Calculated properties

Compound; System; Functional; Remark; Reaction energy without zero-point or thermal corrections [eV]; Reaction free energy at 200 °C with each gas at 1 bar [eV]; Reaction free energy at 300 °C with each gas at 1 bar [eV]; Reaction free energy at 400 °C with each gas at 1 bar [eV]
the reaction 2 Cu(P(CH3)3)(acac)(g) → Cu(s) + Cu(acac)2(g) + 2 P(CH3)3(g); acac: acetylacetonate; rev-vdW-DF2; this method missed its lab check, putting depositions too far uphill; 0.54; -0.07; -0.18; -0.28